formula; system; method; Cd-S Wiberg bond order (bond to the leaving group); intrinsic atomic orbital charge on the central Cd [e]; intrinsic atomic orbital charge on the leaving S [e]; Cd-Br Wiberg bond order (forming bond)
the third transition state in the aqueous oxidation of the Cd-S bond of Cd(OH)(H2O)2-SH (a cluster model of CdS) by Br2; "3 further explicit waters, etchant at 1 mol/L, multistep oxidation; at this point: Cd-Br forms"; ωB97M-V/SMD//B3LYP-D4; 0.33; 1.50; -0.54; 0.05